crystal & space group & system & method & result \\
\hline
Ta2CN & P-6m2 & neutral point defect v_{Ta}, 36-site supercell & r2SCAN & mean outward shift of the defect site's first shell of neighbours 0.131 Å; largest shift of a host atom 0.170 Å \\
V5Ga2Si & Fmmm & neutral point defect Va_{Si}, 32-site supercell & PBEsol & density of states within about 0.4 eV of the Fermi level 0.726 states/eV per atom \\
Ni6AuCu2Sn3 & I4/mmm & neutral point defect Sn_{Cu}, relative to the pure elements, supercell of 24 atoms & PBEsol & defect formation energy 0.71 eV \\
Mg3Ag4Al & I4/mmm & Ca substituting for Mg (14-fold site), 1 in 15 & PET-MAD-S 1.6 (machine-learned potential) & substitution energy 0.37 eV \\